| Formula | Symmetry | System | Functional | Density of states within about 0.4 eV of the Fermi level [states/eV per atom] |
|---|---|---|---|---|
| trigonal NbSnS3Se | P3m1 | - | BEEF-vdW | 0.355 |
| tetragonal HfCuAl2 | P4/mmm | neutral Cu-on-Hf antisite, 32-atom simulation cell | r2SCAN | 0.359 |